optB88-vdW//rev-vdW-DF2 predicts that CH3C(CH)CC(CH2)CH3* dissociation to CH3C(CH)CC(CH)CH3* + H* at the (10-11) surface of ruthenium (remark: not checked against measurements) has a ΔE_rxn (species adsorbed separately) of -0.37 eV.
scalar-relativistic LDA gives the Zn–Ag pair (neutral atoms, isolated) (lowest electronic state found, relative to the separate atoms) (remark: not checked against measurements) an interatomic potential energy U(r) at r = 1.3 Å of 38.45 eV, an interatomic potential energy U(r) at r = 1.4 Å of 23.86 eV, an interatomic potential energy U(r) at r = 1.5 Å of 14.61 eV, an interatomic potential energy U(r) at r = 1.6 Å of 8.716 eV, an interatomic potential energy U(r) at r = 1.8 Å of 2.562 eV and an interatomic potential energy U(r) at r = 2 Å of 0.131 eV.